DFT results

According to MACE-MPA-0 (machine-learned potential), ZrTiPd (P4/nmm) has an enthalpy of formation of -0.46 eV/atom.
At the PBEsol+SOC level, RhNiAg4 (Pmmm) shows a N(E) within ~0.2 eV of EF of 0.822 states/eV per atom, a maximum local spin moment of 0.418 μ_B and a largest orbital moment magnitude on any atom of 0.076 μ_B.